DFT results

| Compound | Space group | Case | Method | Remark | Result | experimental value |
|---|---|---|---|---|---|---|
| monoclinic Zn₂₅Cd₂ | Cm | far pair | HSEsol | doubtful: the cells may differ in a second way, such as a distortion that only some of them made, so their differences needn't come from the stated change | DOS near EF (about ±0.4 eV) 0.186 states/eV per atom | - |
| hexagonal Y₄As₃Te | P6₃/mmc | selenium incorporated on the tellurium sublattice (SeTe), 1 in 6 | GGA-PBEsol | - | substitution energy -0.60 eV | - |
| tetragonal Ba₂InO₃Cl | P4/nmm | (100) slab, 6.3 Å film | HISS | - | computed electronic band gap 3.61 eV | - |
| monoclinic Pb₇S₃Se₄ | C2/m | neutral lead vacancy defect (VPb) (next to 2 S and 4 Se), 28-atom cell, from the pure elements | LDA | - | ΔEf 2.02 eV | - |
| rock-salt InN | Fm-3m | - | GGA-PBEsol | - | bulk elastic modulus 179 GPa | bulk modulus = 170 GPa (rocksalt) |
| orthorhombic ordered Sn₀.₅Si₁.₅GeC | Fmm2 | neutral germanium-on-tin antisite defect (GeSn), 32-atom cell, from the pure elements | PET-MAD-S 1.6 (machine-learned potential) | doubtful: it relaxed to a cell whose proportions differ from the given one's by over 8% | ΔEf -0.20 eV | - |
| orthorhombic LaAl₄ | Immm | yttrium incorporated on the lanthanum sublattice (YLa), 1 in 5 | HSE12s | - | DOS near EF (about ±0.4 eV) 0.425 states/eV per atom | - |
| TiZnGa | P-6m2 | - | PET-OMat-S (machine-learned potential) | - | Voigt–Reuss–Hill shear modulus 74.65 GPa; Young's modulus (Voigt–Reuss–Hill average) 182.2 GPa; elastic modulus C11 214.6 GPa; elastic modulus C12 72.55 GPa; elastic modulus C13 62.82 GPa; elastic modulus C33 161.8 GPa | - |